GGA-PBEsol gives LiTaRuSi in F-43m a calculated E$_{g}$^dir of 1.644 eV.

r²SCAN predicts that KTlI$_{2}$(11-20) in R-3m (12.3-Å-thick slab) has a calculated E$_{g}$^dir of 3.218 eV.

HSE06@PBE predicts that SnSiO$_{4}$(010) in Cmmm (12.9-Å-thick slab) has a calculated E$_{g}$^dir of 3.483 eV.

HSE gives the (001) surface of LiBiF4 in I41/a (5.6 Å film) a calculated E$_{g}$^dir of 5.865 eV.